Calculated properties

We ran PBEsol on V5MnOs4 (space group P4/mmm) and found that its volume is 13.0 Å³ per atom.

We ran PBEsol on ordered Cd2Ge0.5Si0.5O4 (space group P2/m) (under biaxial strain of +1.6% in the (010) plane) and found that its calculated smallest direct gap is 0.595 eV.

When ordered Sc0.4In0.2Ga0.4N (space group R3m) is calculated with r2SCAN, the mean electron effective mass is 0.37 electron masses.

When KTlI2 (space group R-3m) is calculated with SOGGA11-X, the volume is 45.9 Å³ per atom.

We ran HSE12 on AgInSe2 (space group R3m) (ordering with Pm symmetry, 50% of pairs unlike) and found that its density of states within about 0.4 eV of the Fermi level is 0.064 states/eV per atom.

When ordered ZnSn0.75Si0.25P2 (space group C2) (under biaxial strain of +2.4% in the (001) plane) is calculated with HSE06, the calculated band gap is 1.69 eV.

When K2PdH3Cl (space group Amm2) is calculated with LDA, the formation energy is -0.74 eV per atom.

When BaAuAlF6 (space group P312) (pressurized to 1.5 GPa) is calculated with rSCAN, the calculated smallest direct gap is 1.836 eV.